## BaGaNdO₇Zn₃ [P6₃mc, hexagonal]
r2SCAN meta-GGA results
remark: has imaginary modes
largest imaginary phonon frequency: -95 cm^-1
maximum phonon frequency: 694 cm^-1

## Cu₅F₈ [C2/m, monoclinic]
r2SCAN meta-GGA results
remark: has imaginary modes
largest imaginary phonon frequency: -45 cm^-1

## F₂FeS₆ [P1̄, triclinic]
r²SCAN+rVV10 results
remark: has imaginary modes
largest imaginary phonon frequency: -91 cm^-1
maximum phonon frequency: 543 cm^-1
ω_LO,max at Γ: 543 cm^-1

## GeO₈RuY₂ [C2, monoclinic]
r2SCAN meta-GGA results
remark: has imaginary modes
largest imaginary phonon frequency: -35 cm^-1
maximum phonon frequency: 810 cm^-1
ω_LO,max at Γ: 799 cm^-1

## CuSbSe3 [Cmc21]
r²SCAN+rVV10 results
remark: has imaginary modes
largest imaginary phonon frequency: -10 cm^-1
maximum phonon frequency: 243 cm^-1

## ordered GeSe₀.₂₅S₀.₇₅ [Pm, monoclinic]
r²SCAN+rVV10 results
remark: has imaginary modes
largest imaginary phonon frequency: -26 cm^-1
maximum phonon frequency: 329 cm^-1
ω_LO,max at Γ: 324 cm^-1